Calculated properties

(110)-oriented Hf5Pd3 surface (space group P4/mmm, No. 123), slab thickness = 11.4 Å | r²SCAN+SOC (remark: doubtful: it includes the strain energy of another functional's geometry) | γ_surf 1.86 J/m²
(001)-oriented Ti2VSi6 surface (space group C222, No. 21), slab thickness = 19.4 Å | HSE | computed E_gap 0.00 eV
Cs2HOCl, (010) surface slab, around 9 Å in thickness, indices relative to the ordered structure's axes, outermost Cs exchanged for Tl | GGA-PBEsol | ionization potential 4.52 eV
Hf2NbTi2C5 (space group R-3m) | SCAN+rVV10 | DOS near E_F (about ±0.4 eV) 0.206 states/eV per atom
(100)-oriented Ti2WSi2 surface (space group P4/mbm, No. 127), slab thickness = 9.7 Å | r²SCAN+SOC | γ_surf 2.76 J/m²
VMnRuZn (space group F-43m), (110) surface, 4.2 Å film | GGA-PBEsol (remark: doubtful) | magnetic moment 0.58 Bohr magnetons per atom
Ba2CaTaO6 (space group C2/m, No. 12) | SevenNet-0 (machine-learned potential) | formation energy from the elements -2.85 eV/atom
LaPtSn (space group P31m, No. 157), neutral lanthanum vacancy (VLa), calculated in a cell of 27 atoms | MGGAC | DOS near E_F (about ±0.4 eV) 0.371 states/eV per atom
rhombohedral beta-CuCNS, germanium replacing nitrogen (GeN), 1/13 substitution | r²SCAN | M_tot per cell 1 Bohr magnetons | largest on-site spin moment 0.115 Bohr magnetons
(11-20)-oriented Ti2RhC surface (space group R-3m, No. 166), slab thickness = 4.4 Å | GGA-PBEsol | computed E_gap 0.00 eV
MgSc2Au2 (space group P4/mbm), (100) surface, 7.6 Å film | r²SCAN+D3(BJ) | DOS near E_F (about ±0.2 eV) 0.754 states/eV per atom
PdIn6 (space group P4/mmm, No. 123), neutral indium on the palladium site (InPd), calculated in a cell of 28 atoms | r²SCAN | DOS near E_F (about ±0.4 eV) 0.430 states/eV per atom
(101)-oriented RhSn2 surface (space group I4/mcm, No. 140), slab thickness = 10.6 Å | BEEF-vdW | DOS near E_F (about ±0.2 eV) 0.584 states/eV per atom
Na2TeF6 (space group P312) | SevenNet-l3i5 (machine-learned potential) | second-order elastic constant C44 12.81 GPa | maximum phonon frequency at Γ (simulation cell) 474.7 cm⁻¹ | Poisson's ratio ν_H in the Hill approximation 0.295 | longitudinal wave velocity of the polycrystalline aggregate 3.585 km/s | polycrystalline shear wave velocity 1.933 km/s | Debye characteristic temperature from elastic data 255.3 K
CrB-type SrGe (space group Cmcm), (001) surface, 14.5 Å film | DFT-LDA | DOS near E_F (about ±0.2 eV) 0.267 states/eV per atom
HfAuAg (space group P4/nmm, No. 129), gallium replacing gold (GaAu), 1/8 substitution | MS-B86bl | DOS near E_F (about ±0.4 eV) 0.416 states/eV per atom
(100)-oriented Rh2PtIn surface (space group I4/mmm, No. 139), slab thickness = 6.0 Å | r²SCAN | γ_surf 1.76 J/m²
BaSrCrO4 (space group P21/m), (010) surface, 11.5 Å film | r²SCAN | largest on-site spin moment 1.571 Bohr magnetons
(110)-oriented BaZn surface (space group Pm-3m, No. 221), slab thickness = 16.9 Å | r²SCAN | vacuum work function 2.44 eV
(11-20)-oriented BaSrZn2Sn2 surface (space group P-3m1, No. 164), slab thickness = 6.9 Å | HSE | computed E_gap 0.00 eV
In2Al3P5 (space group C2, No. 5), cadmium replacing indium (CdIn), 1/6 substitution | MACE-MPA-0 (machine-learned potential) | energy of substitution 0.25 eV
(110)-oriented LaYCu2 surface (space group Fm-3m, No. 225), slab thickness = 9.9 Å | HSE | vacuum work function 2.94 eV
PdNi3 (space group C2/m), (010) surface, 5.2 Å film | GGA-PBEsol | DOS near E_F (about ±0.2 eV) 1.885 states/eV per atom | spin polarization near E_F -84.98 % | largest on-site spin moment 0.861 Bohr magnetons
Zr10Ga6N (space group P-31m, No. 162), neutral nitrogen on the gallium site (NGa), pure-element reservoirs, 34-atom supercell | HSE (remark: doubtful: it includes the strain energy of another functional's geometry) | defect formation energy 0.19 eV
(010)-oriented MnRhP surface (space group Pnma, No. 62), slab thickness = 7.2 Å | HSE | vacuum work function 4.44 eV
Nb3Cu (space group P4/nmm, No. 129), neutral niobium vacancy (VNb) (next to 5 Cu and 4 Nb), 32-atom simulation cell, Cu-rich chemical potentials | MACE-MPA-0 (machine-learned potential) | defect formation energy 2.18 eV
(10-10)-oriented Y3Pd2Ga3Ge surface (space group P-62m, No. 189), slab thickness = 19.1 Å | r²SCAN | vacuum work function 3.22 eV
(010)-oriented FeRhS4 surface (space group P21/c, No. 14), slab thickness = 11.0 Å | r²SCAN | magnetic moment 0.16 Bohr magnetons per atom
CrIrNi, (010) surface slab, around 8 Å in thickness, indices relative to the ordered structure's axes, outermost Cr exchanged for Mn | DFT-LDA (remark: doubtful) | magnetic moment 0.28 Bohr magnetons per atom
V11Ir (space group C2/m) | HSE | DOS near E_F (about ±0.4 eV) 0.935 states/eV per atom
RuPdAs (space group F-43m), P substituting for As, 1 in 16 | GGA-PBEsol | energy of substitution -0.93 eV
SrScP (space group P4/nmm, No. 129) | MS1 | computed E_gap 0.00 eV